Computed values

Task: estimate the r²SCAN+rVV10 result for a single In adatom on Si(100)-(2×1), with one OH and one H on each dimer, and every OH on the same side of the row (remark: this method missed its lab check on metal adatoms; may depend on the cell and k-mesh).
Answer: ΔE_ads from the free atom (negative = exothermic) -1.456 eV

Q: What does PBEsol ΔSCF on r²SCAN geometries give for the complex formed by phosphorus replacing silicon and a vacant oxygen site in zircon (ZrSiO₄) (charge +1, atom: O with 1 P at 1.60 Å and 2 Zr at 2.28 Å, 1.6 Å from the defect) (remark: such values missed their lab check)?
A: The O 1s binding energy shift with respect to the pristine bulk is 0.59 eV.

Q: What does HSE06 on r²SCAN geometries give for a Zn atom (bonded to 4 O at 1.91 to 2.00 Å) in amorphous In-Ga-Zn oxide (In:Ga:Zn = 2:1:2) (defect-free, quenched sample 7) (remark: such values missed their lab check; a learned potential made the glass)?
A: The ⁶⁷Zn NMR quadrupolar coupling parameter C_Q is 10.6 MHz.

Q: What does RPBE//r²SCAN+rVV10 give for the reaction O-H* + Sn(NMe2)4 → O-Sn(NMe2)3* + HNMe2 (first ligand exchange) on hydroxylated monoclinic-phase HfO₂ (1̄11), OH site density 2.3 per nm² terminal plus 2.3 per nm² bridging (1.31 nm² simulation cell) (remark: r2SCAN+rVV10 missed its lab check on barriers; the path ends above the lowest product, and the step's own rise may be far lower)?
A: The overall energy barrier including desorption (largest rise from any state to a later one) is 1.30 eV.

Q: What does DD-r²SCAN give for Fe on Zn's site in zinc-blende ZnSe [F-43m] (net spin 5 μB at charge +1 and 4 μB at charge 0) (remark: such values missed their lab check)?
A: The reorganization energy in charge state +1, from the optimized geometry of charge state 0 is 0.26 eV, the S_HR in charge state +1, from the geometry of charge state 0 is 11, the effective phonon energy ħΩ in charge state +1, along the +1/0 configuration coordinate is 22 meV, the reorganization energy in charge state 0, from the optimized geometry of charge state +1 is 0.27 eV, the S_HR in charge state 0, from the geometry of charge state +1 is 11 and the effective phonon energy ħΩ in charge state 0, along the +1/0 configuration coordinate is 23 meV.

Task: estimate the r²SCAN+rVV10 result for the reaction Si2H6(g) → SiH3* + SiH3* (dissociative adsorption; SiH3 goes to the In atom and SiH3 to the P atom) at two top atoms that face each other across a trough (bare In and bare P) on clean InP(110) (1.47 nm² cell) (remark: so low a frequency is only rough).
Answer: lower bound on the imaginary frequency of the transition state 143 cm⁻¹

Q: What does r²SCAN+rVV10 give for the reaction Si-O + H2S → Si-SH + H-O of one molecule with one Si-O bond in organosilicate glass (SiCOH) with one methyl group to each Si (modelled as Si22C22O33H66) (at one 1.63 Å bond picked as typical, with the attacked Si bonded to 3 O and 1 C, and the leaving O to 2 Si at an angle of 133° to the bond, at the transition state) (remark: the glass is a bond-switching model)?
A: The Si···O separation of the attacked centre and the leaving atom is 1.97 Å, the internuclear distance r between the attacked silicon and the sulfur of the attacking molecule is 2.39 Å, the internuclear distance r from the transferred H to the S of the attacking molecule is 2.00 Å and the O···H distance (leaving atom to transferred atom) is 1.01 Å.

Task: estimate the PBEsol result for diffusion of the pair of substitutional Si and a vacancy on Cu sites along the (112)[1-10] symmetric tilt grain boundary in θ-CuAl2 (remark: not checked against measurements).
Answer: segregation energy relative to the same defect in bulk CuAl₂ (negative = favourable) -0.47 eV